Calculated properties

Zr4Al3 (P6/mmm, hexagonal), defect pair of an Al vacancy and an O interstitial (V_Al–O_i) by RPBE (remark: not checked against measurements; a lower pair with a displaced host atom isn't counted) => formation energy relative to the most stable O site in the extreme Zr-rich limit, where a native defect has zero formation energy 0.44 eV, formation energy relative to the most stable O site in the extreme Al-rich limit, where a native defect has zero formation energy 2.03 eV, defect formation energy relative to the lowest-energy O site, with chemical potentials halfway between their extremes 1.23 eV
ZrAl (Cmcm, orthorhombic), defect pair of a Zr vacancy and an O interstitial (V_Zr–O_i) by r²SCAN (remark: not checked against measurements; a lower pair with a displaced host atom isn't counted; only metastable, as the same atoms are lower as a pair) => formation energy relative to the most stable O site in the extreme Zr-rich limit, where a native defect has zero formation energy 3.63 eV, formation energy relative to the most stable O site in the extreme Al-rich limit, where a native defect has zero formation energy 2.30 eV, defect formation energy relative to the lowest-energy O site, with chemical potentials halfway between their extremes 2.96 eV
Ni2Al3 (P-3m1, trigonal), O interstitial (O_i), forcing a single Ni atom off its regular site by GGA-PBEsol (remark: not checked against measurements; a lower pair with a displaced host atom isn't counted) => formation energy relative to the most stable O site in the extreme Ni-rich limit, where a native defect has zero formation energy 0.00 eV, formation energy relative to the most stable O site in the extreme Al-rich limit, where a native defect has zero formation energy 0.65 eV, defect formation energy relative to the lowest-energy O site, with chemical potentials halfway between their extremes 0.19 eV
RuAl (Pm-3m, cubic), defect pair of a Ru vacancy and an O interstitial (V_Ru–O_i), in a hole beside the vacant site by GGA-PBEsol (remark: not checked against measurements; a lower pair with a displaced host atom isn't counted) => formation energy relative to the most stable O site in the extreme Ru-rich limit, where a native defect has zero formation energy 1.27 eV, formation energy relative to the most stable O site in the extreme Al-rich limit, where a native defect has zero formation energy 0.13 eV, defect formation energy relative to the lowest-energy O site, with chemical potentials halfway between their extremes 0.70 eV
Al3Ti (I4/mmm), interstitial O next to a vacancy of Ti, D022 structure by r²SCAN (remark: not checked against measurements) => formation energy relative to the most stable O site in the extreme Al-rich limit, where a native defect has zero formation energy 0.00 eV, formation energy relative to the most stable O site in the extreme Ti-rich limit, where a native defect has zero formation energy 1.46 eV, defect formation energy relative to the lowest-energy O site, with chemical potentials halfway between their extremes 0.47 eV